- MoNiPdPt in P4mm: r2SCAN volume-specific absorption cross-section σ_abs/V of a small sphere in H₂O (400–700 nm) 9.7 μm²/μm³, volume-specific absorption cross-section σ_abs/V of a small sphere in H₂O (700–1350 nm) 3.0 μm²/μm³
- CoPtSi4 in R-3m: r2SCAN volume-specific absorption cross-section σ_abs/V of a small sphere in H₂O (400–700 nm) 14 μm²/μm³, volume-specific absorption cross-section σ_abs/V of a small sphere in H₂O (700–1350 nm) 10 μm²/μm³
- CaSc2Au4Al in R-3m: r2SCAN volume-specific absorption cross-section σ_abs/V of a small sphere in H₂O (400–700 nm) 22 μm²/μm³, volume-specific absorption cross-section σ_abs/V of a small sphere in H₂O (700–1350 nm) 4.6 μm²/μm³
- LaMgAuSi2 in I-4m2: r2SCAN volume-specific absorption cross-section σ_abs/V of a small sphere in H₂O (400–700 nm) 12 μm²/μm³, volume-specific absorption cross-section σ_abs/V of a small sphere in H₂O (700–1350 nm) 5.6 μm²/μm³